First-principles data

r²SCAN gives an In atom (bonded to 5 O; 2.97 Å from the defect) at two interstitial H from a split H2 (charge 0; as one H on metal and a hydroxyl; the metals nearest to either H are Zn at 1.6 Å, Zn at 1.7 Å, In at 2.6 Å, Zn at 2.6 Å and In at 2.6 Å) in amorphous In-Zn oxide (In:Zn = 2:1) (remark: not checked against measurements; a learned potential made the glass; with the core hole its sign may differ) an initial-state In 1s binding-energy shift (relative to its element's mean in the defect-free film) of 0.10 eV and an initial-state In 1s binding-energy shift (relative to the same atom without the defect) of 0.20 eV.
r²SCAN gives an In atom (neighbours O at 1.98, 2.09, 2.12, 2.20 and 2.29 Å; nearest metal Ga at 2.93 Å; 2.26 Å from the defect) at an O vacancy (charge +2; the missing O was bonded to 1 In, 2 Ga and 1 Zn; nearest metals In at 2.3 Å, Zn at 2.4 Å, Ga at 2.6 Å, Ga at 2.7 Å and Ga at 3.1 Å) in amorphous phase of In-Ga-Zn-O with 3:2:1 cation stoichiometry (remark: not checked against measurements; a learned potential made the glass; without the cell's charged background, about 0.2 eV higher per unit of positive charge; with the core hole its sign may differ) an initial-state In 1s binding-energy shift (relative to its element's mean in the defect-free film) of 0.24 eV and an initial-state In 1s binding-energy shift (relative to the same atom without the defect) of 0.32 eV.
r²SCAN gives an In atom (bonded to 5 O; to 6 O without the defect; 2.49 Å from the defect) at interstitial H (charge -1; as a hydroxyl; nearest metals Zn at 2.2 Å, In at 2.4 Å, In at 2.5 Å, In at 2.7 Å and In at 3.1 Å) in indium zinc oxide (amorphous, 5 In per 1 Zn) (remark: not checked against measurements; a learned potential made the glass; the structure isn't a minimum in HSE06; it may ionize in a larger cell; metals trap two of the electrons, and in HSE06 such forms are almost never as stable as charge +1; includes a lasting rearrangement of the glass; without the cell's charged background, about 0.2 eV higher per unit of positive charge; with the core hole its sign may differ) an initial-state In 1s binding-energy shift (relative to its element's mean in the defect-free film) of -0.12 eV and an initial-state In 1s binding-energy shift (relative to the same atom without the defect) of 0.03 eV.
r²SCAN predicts that an In atom (with a share of the trapped electrons; neighbours O at 2.21, 2.25, 2.31, 2.35 and 2.40 Å; nearest metal In at 2.84 Å; 5.91 Å from the defect) at interstitial H (charge -1; as a hydroxyl; nearest metals In at 2.5 Å, In at 2.6 Å, In at 2.7 Å, Ga at 2.8 Å and Ga at 3.1 Å) in indium gallium oxide (amorphous, 2 In per 1 Ga) (remark: not checked against measurements; a learned potential made the glass; metals trap two of the electrons, and in HSE06 such forms are almost never as stable as charge +1; includes a lasting rearrangement of the glass; without the cell's charged background, about 0.2 eV higher per unit of positive charge; with the core hole its sign may differ) has an initial-state In 1s binding-energy shift (relative to its element's mean in the defect-free film) of 0.35 eV and an initial-state In 1s binding-energy shift (relative to the same atom without the defect) of 0.12 eV.